| Crystal | Space group | Theory | Mean nearest-neighbour (NN) distance of barium for a coordination number of 10 [angstrom] | Mean nearest-neighbour (NN) distance of strontium for a coordination number of 10 [angstrom] |
|---|---|---|---|---|
| monoclinic ordered Ba0.5Sr0.5AgSbSe3 | Pm, monoclinic | DFT (PBEsol) | 3.394 | 3.323 |